We ran r²SCAN on Li2ZnIn2 in R-3m and found that its share of sunlight that a flat surface absorbs is 27 %, its plasmonic quality −ε1/ε2 at 300 nm is 2.13, its reflectance at 300 nm is 78 %, its transmittance of daylight through a film 10 nm thick is 16 %, its contrast of the reflectance between polarisations at 300 nm is 0 points and its ratio of the second-greatest to the greatest of the three principal plasma energies is 1.
We ran PBEsol, harmonic on MoZn2 in Fd-3m (element: Zn) and found that its lowest optical phonon at Γ (negative if imaginary) by PBEsol is 101 cm⁻¹, its highest phonon at Γ without the LO shift by PBEsol is 376 cm⁻¹, its lowest phonon among the waves that double the cell (negative if imaginary) by PBEsol is 99 cm⁻¹, its most imaginary phonon (negative, or 0 if there is none) by PBEsol is 0 cm⁻¹, its top of the phonon spectrum by PBEsol is 376 cm⁻¹ and its mean phonon frequency by PBEsol is 182 cm⁻¹.
We ran r²SCAN on barium oxide in F4̄3m and found that its electronic permittivity by r2SCAN is 3.54. Experimentally, BaO (rocksalt, Fm-3m) has an electronic permittivity of 3.83.
We ran r²SCAN on Hf₂ScSi₂ in P4/mbm and found that its density is 8.36 g/cm³, its energy above competing phases is 54 meV/atom, its cohesive energy is 6.00 eV/atom and its states at Fermi level is 0.64 per eV per atom.
When Ba₂Mg₃MnSb₄ in P3m1 is calculated with HSE, the computed least direct gap is 1.37 eV and the computed band gap with spin-orbit coupling is 1.12 eV.
We ran r²SCAN on HfSb in P2₁3 and found that its plasma energy in r2SCAN is 4.13 eV, its resistivity at 300 K of a square wire 8 nm wide in r2SCAN is 41.1 μΩ cm, its phonon-limited resistivity at 77 K by Ziman's formula is 3.90 μΩ cm, its rise of the phonon-limited resistivity with temperature at 300 K in r2SCAN is 0.35 % per K, its Drude lifetime of the electrons at 300 K in r2SCAN is 13.4 fs and its ratio of the highest to the lowest resistivity by direction in r2SCAN is 1.
When B₂Rh₂Ta in Cc is calculated with r2SCAN, from the Fermi surface, the mean plasma frequency is 2.24 eV.
When CdSiY₂Zn₂ in P3m1 is calculated with r²SCAN, the energy of formation is -0.49 eV per atom.
We ran r²SCAN on ZrMoP in P-62m and found that its width of the hyperbolic range of photon energy is 0.00 eV, its chroma C* is 2, its lightness L* is 78, its redness a* is -2, its yellowness b* is 2 and its least plasma energy over polarisations is 2.02 eV.
We ran r²SCAN on KCuZrSe3 in Cmcm (remark: without LO-TO splitting) and found that its top optical phonon is 233 cm⁻¹.
We ran PBEsol, at 300 K with vibrations on AcP₁₂Ru₄ in Im3̄ and found that its volume at 300 K with vibrations by PBEsol is 15.51 Å³ per atom.
When Li₂Pt in Fm3̄m is calculated with HSE, the computed least direct gap is 0.78 eV, the density is 6.68 g/cm³ and the energy above competing phases is 325 meV/atom.